Simulation summary

UCs2S2Br4 in No. 12 was studied in hybrid DFT (HSE06), where its theoretical lowest direct bandgap equals 2.62 eV, its theoretical band-gap energy (incl. SOC) equals 2.24 eV and its theoretical lowest direct energy gap with spin–orbit effects equals 2.32 eV.